First-principles data

- reaction HI* → H* + I* on Rh(111) precovered with 1.9 (EtCp) per nm², 1.57 nm² cell: harmonic transition-state theory on RPBE//rev-vdW-DF2 (remark: any barrier to entering the layer is left out; the saddle is mainly another motion than the bond's breaking) base-10 logarithm of the reaction probability per incident gas molecule at 300 °C, if not blocked by the layer -4.6
- CH3CH(CH3)OH(ads) → CH3C(CH3)OH(ads) + H(ads) on chd-precovered (1.9 nm⁻²) Ru(0001), 1.59 nm² cell, chd: 1,3-cyclohexadiene: harmonic transition-state theory on optB88-vdW//rev-vdW-DF2 (remark: the same calculation in rev-vdW-DF2 missed its lab check on clean surfaces' barriers; any barrier to entering the layer is left out; may be too fast, as any rise to the separated fragments isn't counted) base-10 logarithm of the reaction probability per incident gas molecule at 300 °C, if not blocked by the layer -3.7
- HCOOH* → CHOH* + O* on Ir(211) precovered with 1.8 CH2CHCH2/nm², 1.09 nm² cell: harmonic transition-state theory on rev-vdW-DF2 (remark: this method missed its lab check on clean surfaces' barriers; any barrier to entering the layer is left out) base-10 logarithm of the reaction probability per incident gas molecule at 300 °C, if not blocked by the layer -1.6
- reaction AlCl3* → AlCl2* + Cl* on Al-terminated θ-CuAl2(001) precovered with 2.2 hfac per nm², 1.83 nm² cell, hfac: hexafluoroacetylacetonate: harmonic transition-state theory on optB88-vdW//rev-vdW-DF2 (remark: the same calculation in rev-vdW-DF2 missed its lab check on clean surfaces' barriers; the surface itself rearranges; counts from the reactant's rearranged layer; the search may have missed a lower arrangement of the layer; may be too fast, as any rise to the separated fragments isn't counted) base-10 logarithm of the reaction probability per incident gas molecule at 300 °C, if not blocked by the layer 0.0
- reaction Co(acac)2* → Co(acac)* + acac* on Co/Si-terminated CoSi(100) precovered with 3.8 I per nm², 1.56 nm² cell, acac: acetylacetonate: harmonic transition-state theory on rev-vdW-DF2 (remark: this method missed its lab check on clean surfaces' barriers; the surface itself rearranges; the search may have missed a lower arrangement of the layer; a lower path may have been missed; only an estimate, as no saddle converged; may be too fast, as any rise to the separated fragments isn't counted) base-10 logarithm of the reaction probability per incident gas molecule at 300 °C, if not blocked by the layer 0.0
- surface reaction MoO2I2_ads → MoOI2_ads + O_ads on Mo(110) with 5.3 × 10¹⁴ cm⁻² of preadsorbed I, 1.12 nm² cell: harmonic transition-state theory on RPBE//rev-vdW-DF2 (remark: the barrier may be too high, as the path starts above the reactants' lowest state; the layer rearranges into a higher form than its reference, and a lower one may exist; may be too fast, as any rise to the separated fragments isn't counted) base-10 logarithm of the reaction probability per incident gas molecule at 300 °C, if not blocked by the layer -12.4
- reaction Ni(iPr-amd)2* → Ni(CH3CH(CH3)NC(CH3)NC(CH3)CH3)(iPr-amd)* + H* on Al/Ni-terminated NiAl(110) precovered with 8.5 H per nm², 1.64 nm² cell, iPr-amd: N,N'-diisopropylacetamidinate: harmonic transition-state theory on optB88-vdW//rev-vdW-DF2 (remark: the same calculation in rev-vdW-DF2 missed its lab check on clean surfaces' barriers; the barrier may be far too high, as the path may not begin at the reactant's lowest pose; the surface itself rearranges; any barrier to entering the layer is left out; may be too fast, as any rise to the separated fragments isn't counted) base-10 logarithm of the reaction probability per incident gas molecule at 300 °C, if not blocked by the layer 0.0
- reaction NiCp(NO)* → Ni(cyclo[CCHCHCHCH])(NO)* + H* on Ni/Si-terminated NiSi(111) precovered with 4.3 I per nm², 1.16 nm² cell: harmonic transition-state theory on RPBE//rev-vdW-DF2 (remark: the barrier may be too high, as the path starts above the reactants' lowest state; the layer rearranges into a higher form than its reference, and a lower one may exist; may be too fast, as any rise to the separated fragments isn't counted) base-10 logarithm of the reaction probability per incident gas molecule at 300 °C, if not blocked by the layer -24.3
- IrCl(CO)3* → Ir(CO)3* + Cl* on an IrAl(110) slab (Al/Ir-terminated) with a preadsorbed Cl coverage of 5.9 nm⁻², 1.02 nm² cell: harmonic transition-state theory on r2SCAN+rVV10//rev-vdW-DF2 (remark: the same calculation in rev-vdW-DF2 missed its lab check on clean surfaces' barriers; the layer rearranges into a higher form than its reference, and a lower one may exist; the barrier may be far too high, as the top wasn't joined to the reactant; no saddle, as the path falls straight to the products; may be too fast, as any rise to the separated fragments isn't counted) base-10 logarithm of the reaction probability per incident gas molecule at 300 °C, if not blocked by the layer 0.0
- SiH2I2* dissociating to SiHI2* and H* on δ-Ni2Si(100) (b < a < c), Ni-terminated and precovered with 22.9 Ni/nm², 1.05 nm² cell: harmonic transition-state theory on optB88-vdW//rev-vdW-DF2 (remark: the same calculation in rev-vdW-DF2 missed its lab check on clean surfaces' barriers; the saddle is mainly another motion than the bond's breaking; further bonds break past the saddle) log10 of the reaction probability per gas-surface collision at 300 °C 0.0
- the reaction HCl* → Cl* + H* on Si-terminated TaSi2(10-12) precovered with 9.2 Cl per nm², 1.53 nm² cell: harmonic transition-state theory on rev-vdW-DF2 (remark: this method missed its lab check on clean surfaces' barriers; the layer has a lower arrangement that the search missed; the surface itself rearranges; the layer rearranges into a higher form than its reference, and a lower one may exist; may include a further rebuilding of the surface; the layer is metastable) base-10 logarithm of the reaction probability per incident gas molecule at 300 °C, if not blocked by the layer -11.6
- Si3H8(ads) → SiH3SiH2SiH2(ads) + H(ads) on C54 TiSi2(111) (Si termination, CH3 precoverage 10.3 nm⁻²), 1.36 nm² cell: harmonic transition-state theory on rev-vdW-DF2 (remark: this method missed its lab check on clean surfaces' barriers; the layer has a lower arrangement that the search missed; the surface itself rearranges; the layer rearranges into a lower form than its reference; may include a further rebuilding of the surface; the barrier may be too low, as DFT didn't follow the whole path) base-10 logarithm of the reaction probability per incident gas molecule at 300 °C, if not blocked by the layer -15.5